The (10-11) face of copper germanide (Cu3Ge) (space group #194) (12.2 Å film) was studied in PBEsol+D3(BJ) (remark: doubtful: it includes the strain energy of another functional's geometry), where its surface energy equals 2.27 J/m².
The (010) surface of HfZr3NbN5 (space group Imm2) (6.8 Å film) was studied in r2SCAN, where its surface energy equals 1.55 J/m².
Within SOGGA, Cd1 S2 Se2 Zn3(010) (space group #8) (9.9 Å film) (remark: doubtful: it includes the strain energy of another functional's geometry) is found to have a surface energy of 0.42 J/m².
The (10-10) surface of MgRh3In2 (space group P-3m1) (7.7 Å film) was studied in r2SCAN, where its surface energy equals 1.91 J/m².
Cr1 Ir1(11-20) (space group #187) (12.0 Å film) was studied in r2SCAN (remark: doubtful: the cells may be in different spin or electronic states, so their differences needn't come from the stated change), where its surface energy equals 3.17 J/m².
The (110) surface of Y5PtZn4 (space group P4/mmm) (5.0 Å film) was studied in PBEsol, where its surface energy equals 1.23 J/m².
Au2 Bi1 Pd2(100) (space group #127) (10.8 Å film) was studied in HSE06 (remark: doubtful: it includes the strain energy of another functional's geometry), where its surface energy equals 0.96 J/m².
Ag1 Cs1 S3(110) (space group #15) (10.3 Å film) was studied in PBEsol (remark: doubtful: a label or description may not fit the structure that was computed), where its surface energy equals 0.19 J/m².
rutile hafnia(001) (4.8 Å film) was studied in MACE-MPA-0+D3(BJ) (machine-learned potential), where its surface energy equals 2.54 J/m².
Nb1 Rh1(101) (space group #123) (9.1 Å film) was studied in WC (remark: doubtful: it includes the strain energy of another functional's geometry), where its surface energy equals 2.46 J/m².
The (11-20) surface of BaCaPt2Ga2 (space group P-3m1) (8.8 Å film) was studied in PBEsol, where its surface energy equals 0.85 J/m².
C1 N2 Nb2 Ti1(110) (space group #139) (6.5 Å film) was studied in HSE06 (remark: doubtful: it includes the strain energy of another functional's geometry), where its surface energy equals 1.57 J/m².
Within HSE06, the (100) surface of Hf4RhPd (space group Cmmm) (6.9 Å film) (remark: doubtful: it includes the strain energy of another functional's geometry) is found to have a surface energy of 1.95 J/m².
Within r2SCAN, Ca2 Ge1 Pt2(100) (space group #43) (4.9 Å film) is found to have a surface energy of 1.18 J/m².
Within EAM (force field), L10 CoNi(110) (space group #123) (8.6 Å film) is found to have a surface energy of 2.76 J/m².
Within optPBE-vdW, Nb3 O8 Ta1(001) (space group #71) (3.5 Å film) (remark: doubtful: it includes the strain energy of another functional's geometry) is found to have a surface energy of 1.38 J/m².
Co2 Ge3(010) (space group #15) (4.9 Å film) was studied in MACE-MPA-0 (machine-learned potential), where its surface energy equals 0.94 J/m².
Within r2SCAN, Ga1 In3 P4(100) (space group #121) (11.5 Å film) is found to have a surface energy of 1.08 J/m².
Within HISS, Ag2 Al1 Te3(010) (space group #9) (19.9 Å film) (remark: doubtful: it includes the strain energy of another functional's geometry) is found to have a surface energy of 0.38 J/m².
Within r2SCAN+rVV10, the (001) surface of BiGaO3 (space group P21/c) (15.1 Å film) is found to have a surface energy of 0.65 J/m².
Within r2SCAN, Al1 Ir1 Ni1 Zr1(110) (space group #216) (8.8 Å film) is found to have a surface energy of 1.73 J/m².
Au2 La1 Mg1 Zn2(11-20) (space group #164) (8.9 Å film) was studied in vdW-DF3-opt1 (remark: doubtful: it includes the strain energy of another functional's geometry), where its surface energy equals 1.14 J/m².
Within HSEsol, Pb2 Se1 Te1(11-20) (space group #160) (6.5 Å film) (remark: doubtful: it includes the strain energy of another functional's geometry) is found to have a surface energy of 0.32 J/m².
The (11-20) surface of Cd4ZnO5 (space group R3m) (7.0 Å film) was studied in MACE-MPA-0 (machine-learned potential), where its surface energy equals 0.64 J/m².